Computed values

Q: What does DFT (r2SCAN) give for SrCuC (space group #1)?
A: The cell volume per atom is 17.8 Å³/atom.

Q: What does DFT (r2SCAN) give for Li4Mg2ZnNb2S9 (space group C2/m)?
A: The cell volume per atom is 17.2 Å³/atom.

Task: estimate the DFT (r2SCAN) result for Cu<sub>2</sub>Mg<sub>2</sub>O<sub>3</sub> (space group #6).
Answer: cell volume per atom 10.0 Å³/atom

Task: estimate the DFT (r2SCAN) result for Ba<sub>2</sub>Bi<sub>2</sub>OSe<sub>4</sub> (space group #123).
Answer: cell volume per atom 28.5 Å³/atom

Task: estimate the DFT (r2SCAN) result for CsSnAs (space group #186).
Answer: cell volume per atom 36.2 Å³/atom

Q: What does DFT (r2SCAN) give for In<sub>4</sub>B (space group #148)?
A: The cell volume per atom is 23.7 Å³/atom.

Task: estimate the DFT (r2SCAN) result for GeTaO<sub>4</sub> (space group #63).
Answer: cell volume per atom 13.3 Å³/atom

Task: estimate the LAK result for ZnSi<sub>3</sub>P<sub>2</sub> (space group #5).
Answer: cell volume per atom 19.8 Å³/atom